[PBEsol + transition-state theory with r2SCAN vibrations] hexagonal Al-W compound Al5W (P6_322), aluminum-on-tungsten-site plus tungsten monovacancy pair (remark: the same calculation in r2SCAN missed its lab check on diffusion in compounds; its lowest form is Al vacancy plus 2 × Al on W's site): log10 of the defect diffusivity in the basal plane in cm²/s at 300 °C = -38.0
[HSE06 on r2SCAN geometries] amorphous In-Ga-Zn oxide (In:Ga:Zn = 2:2:1), Ga atom (bonded to 4 O at 1.84 to 1.86 Å), defect-free, quenched sample 5 (remark: such values missed their lab check; a learned potential made the glass): quadrupole interaction constant C_Q of the ⁷¹Ga nucleus = -7.2 MHz
[RPBE//rev-vdW-DF2] ZnI2 on Mo(110) (remark: the same calculation in rev-vdW-DF2 missed its lab check on binding energies; a bond is so stretched that an adsorbate may be little more than its pieces; some starts fell apart, so it may be short-lived): free energy of adsorption with harmonic vibrational contributions at 200 °C and 10 Pa = -1.06 eV, free energy of adsorption with harmonic vibrational contributions at 300 °C and 10 Pa = -0.82 eV, free energy of adsorption with harmonic vibrational contributions at 400 °C and 10 Pa = -0.57 eV
[ωB97M-V/SMD//B3LYP-D4 with 12 explicit outer waters and a learned potential's vibrations] the aqueous conversion of [Ni(C4H5O6)(H2O)4]⁺ (octahedral, triplet, ligand bound by 1 alcohol OH and 1 carboxyl O, protonated at alcohol O, carboxyl O and coordinated alcohol O) to [Ni(C4H5O6)(H2O)5]⁺ (octahedral, triplet, ligand bound by 1 carboxyl O, protonated at alcohol O ×2 and carboxyl O), balanced by liquid water; ligand, in any protonation state: L-tartrate (remark: not checked against measurements; unsure by about 10 kJ/mol): standard Gibbs free energy change at 25 °C = 30.0 kJ/mol
[r2SCAN+rVV10//rev-vdW-DF2] scission of surface-bound SiF3CH3 into surface-bound CH3 and SiF3 on Ru(0001) (remark: the same calculation in rev-vdW-DF2 missed its lab check): forward activation barrier from the adsorbed reactant = 0.56 eV, transition-state level on the energy profile, with the gas-phase reactant as zero = 0.12 eV
[one-shot HSE06 on r2SCAN+rVV10 orbitals and geometries] a free-standing (-111) film of 5 cation layers cut from monoclinic (P21/c) Hf0.5Zr0.5O2, Hf and Zr in alternate planes, with 6 H2O taken up on each face per 44 Å² cell (remark: not checked against measurements; some molecules are loosely bound and turn easily; sensitive to the arrangement of H; the k-mesh can miss a band edge): bulk-referenced EA on the higher-vacuum-level side of the slab = 0.89 eV, electron affinity from the bulk CBM at the surface with the lower vacuum level = 0.85 eV
[HSE06 on r2SCAN geometries] 3C-SiC (space group F-43m) doped with 3.0×10²¹ cm⁻³ Bi occupying 6.25% of the C sites, neutral dopants in a periodic supercell, undoped r2SCAN lattice parameters, without SOC (remark: not checked against measurements; its carriers are neither clearly free nor bound): zone-folding-corrected conduction-band group velocity relative to the undoped band's, at the Fermi level that one electron per dopant would give = 1.1, conduction-band unfolding weight at the nominal Fermi energy for one electron per impurity = 64 %, contribution of bismuth orbitals to the conduction band at the hypothetical Fermi surface for one electron per dopant = 9.7 %, projected weight of the undoped conduction band on the atom to be replaced, at the level one electron per dopant would reach = 1.5 %
[rev-vdW-DF2] θ-CuAl2(001) slab with Al termination and a CH adsorbate layer, in-plane cell area 1.46 nm² (remark: the surface itself rearranges): WF at 6.8 per nm² = 3.99 eV, Bader net charge per adsorbed species (mean) at 6.8/nm² = -2.10 e, WF at 8.2 per nm² = 3.92 eV, Bader net charge per adsorbed species (mean) at 8.2/nm² = -2.09 e, WF at 8.9 per nm² = 3.91 eV, Bader net charge per adsorbed species (mean) at 8.9/nm² = -2.09 e
[transition-state theory on ωB97M-V//r2SCAN+rVV10] a-SiO2 (4.1 OH/nm²), methoxo(methyl)bis(methylcyclopentadienyl)hafnium adsorbed on a full inhibitor layer of (dimethylamino)trimethylsilane (bound by SiMe3(NMe2) + H* → SiC3H9* + C2H7N; 2.8 per nm²), A = 1.45 nm² per cell (remark: not checked against measurements; one patch of a glass that a learned potential made; the slab has a lower form; with estimated vibrations): base-10 logarithm of the rate constant for desorption of the intact molecule in s⁻¹ at 150 °C = 10.0, base-10 logarithm of the rate constant for desorption of the intact molecule in s⁻¹ at 250 °C = 11.7, base-10 logarithm of the rate constant for desorption of the intact molecule in s⁻¹ at 350 °C = 12.8
[PBEsol ΔSCF on r2SCAN+rVV10 geometries] bare RuAl(110), surface Ru atom (bonded to H, 6 Al and 4 Ru, and to Si of the adsorbate; 0.1 Å above the adsorbate-free surface's top heavy atom; one of 2 alike) beside reacted SiH2Cl2 (split into ClSi (on Ru), 2 × H (on Ru) and Cl (on Al and Ru)), coverage 1.00 per nm² (remark: its lab check passed, but had no case like this; other products may be lower): Ru 3d5/2 binding energy shift relative to the substrate peak = 0.31 eV
[r2SCAN-D4//ωB97X-D3(BJ)] gas-phase HOCO fragmenting into CO2 and atomic hydrogen, parent molecule: hydroxyformyl radical (remark: not checked against measurements): D_0 = 0.00 eV
[a mean-field microkinetic model on RPBE//rev-vdW-DF2 (worse than guessing on published processes)] thermal ALD of NiAl on Al/Ni-terminated NiAl(110) from Ni(CO)4, then AlH3(N(CH3)3), doses: 10 Pa for 2 s then 100 Pa for 10 s, with 5 s purges (remark: this model missed its lab check; growth from the precursor alone may be false; the model has no sink for the precursor's carbon, so any that stays limits growth; the cycles deposit an excess of the co-reactant's metal; the co-reactant alone keeps depositing its own metal): net areal density of Al atoms added per cycle at 100 °C = 460000 atoms/nm², net areal density of Ni atoms added per cycle at 100 °C = 0.00 atoms/nm², net areal density of Al atoms added per cycle at 200 °C = 1.2e+07 atoms/nm², net areal density of Ni atoms added per cycle at 200 °C = 0.00 atoms/nm², net areal density of Al atoms added per cycle at 300 °C = 1.2e+07 atoms/nm², net areal density of Ni atoms added per cycle at 300 °C = 0.00 atoms/nm²
[r2SCAN (VASP)] Au (Fm-3m), Al on Au's site at the intrinsic stacking fault on (111), relative to its site in the bulk (remark: not checked against measurements): E_seg (hexagonal stacking, 1.2 Å from the fault midplane) = -0.027 eV, site energy ΔE in a cubic (ABC) stacking environment, 3.6 Å from the central plane of the planar defect = -0.013 eV, site energy ΔE in a cubic (ABC) stacking environment, 6.0 Å from the central plane of the planar defect = -0.004 eV, site energy ΔE in a cubic (ABC) stacking environment, 10.7 Å from the central plane of the planar defect = 0.000 eV
[rev-vdW-DF2] RhCl3 adsorbed on Rh(111) (remark: this method missed its lab check; some starts fell apart, so it may be short-lived): adsorbate binding energy (negative = attractive) = -4.92 eV, formation energy with Rh(s), HCl(g) and H2(g) as reference states = -2.27 eV
[r2SCAN+rVV10//rev-vdW-DF2] bond scission in adsorbed SiH2I2 yielding SiH2I* + I* on the Si/Ti-terminated (131) plane of the C54 polymorph of TiSi2 (Miller indices for a < b < c) (remark: not checked against measurements; an adsorbate has partly split): reaction energy relative to isolated adsorbed species, without coadsorbate interactions = -1.14 eV
[ωB97M-V//ωB97X-D3(BJ)] gaseous LaCl(OMe), name: chloro(methoxo)lanthanum (remark: not checked against measurements): electron affinity (adiabatic) = 0.93 eV